Calculated properties

Lu₂BaO₄ [Pnma, no. 62]; a calculation of effective masses (r²SCAN on HSE06's structure, without spin-orbit coupling); electron density-of-states effective mass: 0.68 m0; hole density-of-states effective mass: 2.96 m0; average hole effective mass: 2.70 m0; minimum energy separation to the next conduction band for states near the CBM: 0.43 eV; effective electron mass m_n* in the direction of lowest mass: 0.35 m0; m*_e along the heaviest axis: 1.08 m0
SnCaF₆ [P4₂/mcm, no. 132]; r²SCAN+rVV10; electron density-of-states effective mass: 0.68 m0; hole density-of-states effective mass: 5.34 m0; minimum energy separation to the next conduction band for states near the CBM: 0.96 eV; effective electron mass m_n* in the direction of lowest mass: 0.67 m0; m*_e along the heaviest axis: 0.73 m0; magnitude of the exchange splitting of the conduction band edge: 0.00 eV
BeZnMg₂Te₄ [I-4, no. 82]; r²SCAN+rVV10, without spin-orbit coupling, at 300 K; electron density-of-states effective mass: 0.43 m0; hole density-of-states effective mass: 2.10 m0
ScGeAsO6 [P312]; r²SCAN+rVV10; electron density-of-states effective mass: 1.67 m0; hole density-of-states effective mass: 11.37 m0; minimum energy separation to the next conduction band for states near the CBM: 0.47 eV; effective electron mass m_n* in the direction of lowest mass: 1.03 m0; m*_e along the heaviest axis: 1.28 m0; magnitude of the exchange splitting of the conduction band edge: 0.00 eV
LiSi₂N₃ [Cmc2₁, no. 36]; a calculation of effective masses (r²SCAN on HSE06's structure, without spin-orbit coupling); electron density-of-states effective mass: 0.99 m0; hole density-of-states effective mass: 5.82 m0; average hole effective mass: 1.97 m0; minimum energy separation to the next conduction band for states near the CBM: 0.12 eV; effective electron mass m_n* in the direction of lowest mass: 0.42 m0; m*_e along the heaviest axis: 1.70 m0
Mg₇O₇HF [P-3m1, no. 164]; r²SCAN+rVV10; electron density-of-states effective mass: 0.64 m0; hole density-of-states effective mass: 4.38 m0; minimum energy separation to the next conduction band for states near the CBM: 0.41 eV; effective electron mass m_n* in the direction of lowest mass: 0.48 m0; magnitude of the exchange splitting of the conduction band edge: 0.00 eV; splitting between the lowest and next conduction bands at the conduction band minimum: 0.47 eV
AlBeMgCuS₄ [I-4, no. 82]; r2SCAN meta-GGA; electron density-of-states effective mass: 0.44 m0; hole density-of-states effective mass: 7.58 m0; minimum energy separation to the next conduction band for states near the CBM: 0.56 eV; effective electron mass m_n* in the direction of lowest mass: 0.37 m0; m*_e along the heaviest axis: 0.63 m0; magnitude of the exchange splitting of the conduction band edge: 0.00 eV
PrLiO₂ [P2₁/c, no. 14]; r²SCAN+rVV10; electron density-of-states effective mass: 1.83 m0; hole density-of-states effective mass: 2.48 m0; minimum energy separation to the next conduction band for states near the CBM: 0.35 eV; effective electron mass m_n* in the direction of lowest mass: 0.70 m0; m*_e along the heaviest axis: 5.94 m0; magnitude of the exchange splitting of the conduction band edge: 0.00 eV
GaBrCl₂ [Fddd, no. 70]; r²SCAN+rVV10; electron density-of-states effective mass: 2.88 m0; hole density-of-states effective mass: 2.42 m0; minimum energy separation to the next conduction band for states near the CBM: 0.00 eV; effective electron mass m_n* in the direction of lowest mass: 0.95 m0; m*_e along the heaviest axis: 5.86 m0; magnitude of the exchange splitting of the conduction band edge: 0.00 eV
AlAgCs₂F₆ [Fm-3m, no. 225]; r²SCAN+rVV10; electron density-of-states effective mass: 0.59 m0; hole density-of-states effective mass: 26.64 m0; minimum energy separation to the next conduction band for states near the CBM: 3.23 eV; effective electron mass m_n* in the direction of lowest mass: 0.60 m0; m*_e along the heaviest axis: 0.60 m0; magnitude of the exchange splitting of the conduction band edge: 0.00 eV
HfPbSrGeO₆ [F-43m, no. 216]; r2SCAN meta-GGA; electron density-of-states effective mass: 1.02 m0; hole density-of-states effective mass: 6.75 m0; minimum energy separation to the next conduction band for states near the CBM: 1.73 eV; effective electron mass m_n* in the direction of lowest mass: 0.39 m0; m*_e along the heaviest axis: 0.39 m0; magnitude of the exchange splitting of the conduction band edge: 0.00 eV
AlGaLiSbO₆ [Pna2₁, no. 33]; r²SCAN+rVV10; electron density-of-states effective mass: 0.36 m0; hole density-of-states effective mass: 7.17 m0; minimum energy separation to the next conduction band for states near the CBM: 1.64 eV; effective electron mass m_n* in the direction of lowest mass: 0.35 m0; m*_e along the heaviest axis: 0.39 m0; magnitude of the exchange splitting of the conduction band edge: 0.00 eV
Cs₃KTe₂O₆ [P321, no. 150]; r²SCAN+rVV10; electron density-of-states effective mass: 2.76 m0; hole density-of-states effective mass: 5.85 m0; minimum energy separation to the next conduction band for states near the CBM: 0.57 eV; effective electron mass m_n* in the direction of lowest mass: 1.42 m0; m*_e along the heaviest axis: 4.68 m0; magnitude of the exchange splitting of the conduction band edge: 0.00 eV
WMoAs4Te4 [Pmma]; r²SCAN, without spin-orbit coupling, at 300 K; electron density-of-states effective mass: 1.67 m0; hole density-of-states effective mass: 1.45 m0
GaScTeO₆ [P321, no. 150]; r²SCAN+rVV10; electron density-of-states effective mass: 0.48 m0; hole density-of-states effective mass: 22.82 m0; minimum energy separation to the next conduction band for states near the CBM: 0.25 eV; effective electron mass m_n* in the direction of lowest mass: 0.46 m0; m*_e along the heaviest axis: 0.57 m0; magnitude of the exchange splitting of the conduction band edge: 0.00 eV
ordered Mg₀.₇₅Zn₀.₂₅Se [I-42m, no. 121]; r²SCAN+rVV10, without spin-orbit coupling, at 300 K; electron density-of-states effective mass: 0.20 m0; hole density-of-states effective mass: 3.65 m0
Al₈GaCu₃O₁₅ [P1, no. 1]; r2SCAN meta-GGA; electron density-of-states effective mass: 0.65 m0; hole density-of-states effective mass: 8.74 m0; minimum energy separation to the next conduction band for states near the CBM: 1.05 eV; effective electron mass m_n* in the direction of lowest mass: 0.46 m0; m*_e along the heaviest axis: 0.83 m0; splitting between the lowest and next conduction bands at the conduction band minimum: 1.27 eV
AlGeAsO6 [Pmn21]; r²SCAN+rVV10; electron density-of-states effective mass: 0.35 m0; hole density-of-states effective mass: 1.44 m0; minimum energy separation to the next conduction band for states near the CBM: 0.64 eV; effective electron mass m_n* in the direction of lowest mass: 0.28 m0; m*_e along the heaviest axis: 0.41 m0; magnitude of the exchange splitting of the conduction band edge: 0.00 eV
InAg₃F₆ [P2₁/c, no. 14]; r²SCAN+rVV10; electron density-of-states effective mass: 0.45 m0; hole density-of-states effective mass: 20.66 m0; minimum energy separation to the next conduction band for states near the CBM: 2.68 eV; effective electron mass m_n* in the direction of lowest mass: 0.43 m0; m*_e along the heaviest axis: 0.49 m0; magnitude of the exchange splitting of the conduction band edge: 0.00 eV
ZnBeO2 [Pna21]; r2SCAN meta-GGA; electron density-of-states effective mass: 0.39 m0; hole density-of-states effective mass: 3.04 m0; minimum energy separation to the next conduction band for states near the CBM: 3.37 eV; effective electron mass m_n* in the direction of lowest mass: 0.38 m0; m*_e along the heaviest axis: 0.43 m0; magnitude of the exchange splitting of the conduction band edge: 0.00 eV
MgZnO2 [Pmc21]; r²SCAN+rVV10; electron density-of-states effective mass: 0.30 m0; hole density-of-states effective mass: 5.89 m0; minimum energy separation to the next conduction band for states near the CBM: 4.00 eV; effective electron mass m_n* in the direction of lowest mass: 0.30 m0; m*_e along the heaviest axis: 0.32 m0; magnitude of the exchange splitting of the conduction band edge: 0.00 eV
WSn₄Ti₁₅O₄₀ [P1, no. 1]; r²SCAN, without spin-orbit coupling, at 300 K; electron density-of-states effective mass: 2.74 m0; hole density-of-states effective mass: 13.23 m0
TlGa₃B₄O₁₂ [P2/c, no. 13]; r²SCAN+rVV10; electron density-of-states effective mass: 0.66 m0; hole density-of-states effective mass: 2.42 m0; minimum energy separation to the next conduction band for states near the CBM: 1.40 eV; effective electron mass m_n* in the direction of lowest mass: 0.54 m0; m*_e along the heaviest axis: 1.02 m0; magnitude of the exchange splitting of the conduction band edge: 0.00 eV
LiZnSnSbO6 [Pnn2]; r²SCAN+rVV10; electron density-of-states effective mass: 0.32 m0; hole density-of-states effective mass: 12.71 m0; minimum energy separation to the next conduction band for states near the CBM: 2.59 eV; effective electron mass m_n* in the direction of lowest mass: 0.29 m0; m*_e along the heaviest axis: 0.39 m0; magnitude of the exchange splitting of the conduction band edge: 0.00 eV
AgY₂KO₄ [P-3m1, no. 164]; r²SCAN, without spin-orbit coupling, at 300 K; electron density-of-states effective mass: 1.10 m0; hole density-of-states effective mass: 8.45 m0
TiBiLiO₄ [P2₁/c, no. 14]; r²SCAN+rVV10; electron density-of-states effective mass: 2.54 m0; hole density-of-states effective mass: 3.77 m0; minimum energy separation to the next conduction band for states near the CBM: 0.00 eV; effective electron mass m_n* in the direction of lowest mass: 0.68 m0; magnitude of the exchange splitting of the conduction band edge: 0.00 eV; splitting between the lowest and next conduction bands at the conduction band minimum: 0.01 eV
Sn3(SO4)2(SeO4)4 [P-1]; r²SCAN+rVV10; electron density-of-states effective mass: 0.59 m0; hole density-of-states effective mass: 12.30 m0; minimum energy separation to the next conduction band for states near the CBM: 1.41 eV; effective electron mass m_n* in the direction of lowest mass: 0.60 m0; m*_e along the heaviest axis: 0.63 m0; magnitude of the exchange splitting of the conduction band edge: 0.00 eV
Ga₂BeSe₄ [I-4, no. 82]; r²SCAN+rVV10, without spin-orbit coupling, at 300 K; electron density-of-states effective mass: 0.30 m0; hole density-of-states effective mass: 1.85 m0
Cu₂CaO₂ [I4₁/amd, no. 141]; r2SCAN meta-GGA; electron density-of-states effective mass: 0.27 m0; hole density-of-states effective mass: 3.10 m0; minimum energy separation to the next conduction band for states near the CBM: 0.32 eV; effective electron mass m_n* in the direction of lowest mass: 0.24 m0; m*_e along the heaviest axis: 0.39 m0; magnitude of the exchange splitting of the conduction band edge: 0.00 eV
silver(I) tricyanomethanide (AgC₄N₃) [Ima2, no. 46]; r²SCAN+rVV10; electron density-of-states effective mass: 12.56 m0; hole density-of-states effective mass: 6.17 m0; minimum energy separation to the next conduction band for states near the CBM: 0.00 eV; effective electron mass m_n* in the direction of lowest mass: 3.37 m0; m*_e along the heaviest axis: 19.38 m0; magnitude of the exchange splitting of the conduction band edge: 0.00 eV
BeZn₂MgS₄ [Pc, no. 7]; r2SCAN meta-GGA; electron density-of-states effective mass: 0.28 m0; hole density-of-states effective mass: 1.38 m0; minimum energy separation to the next conduction band for states near the CBM: 0.50 eV; effective electron mass m_n* in the direction of lowest mass: 0.25 m0; m*_e along the heaviest axis: 0.33 m0; magnitude of the exchange splitting of the conduction band edge: 0.00 eV
Bi₂CaO₆ [P-31m, no. 162]; r2SCAN meta-GGA; electron density-of-states effective mass: 0.38 m0; hole density-of-states effective mass: 9.26 m0; minimum energy separation to the next conduction band for states near the CBM: 2.21 eV; effective electron mass m_n* in the direction of lowest mass: 0.37 m0; m*_e along the heaviest axis: 0.47 m0; magnitude of the exchange splitting of the conduction band edge: 0.00 eV